Ag2Pd5As (I4/mmm) / DFT (PBEsol) / calculated band gap 0.00 eV
VNi2Zn3 (P4/mmm) / HISS / calculated band gap 0.00 eV
Ge9Si (I-4) / hybrid DFT (HSE06) / calculated band gap 0.91 eV
Sr3Ag2Zn2Sb4 (P-3m1), +6.75% shear strain between [1-100] and [0001] / hybrid DFT (HSE06) / calculated band gap 0.00 eV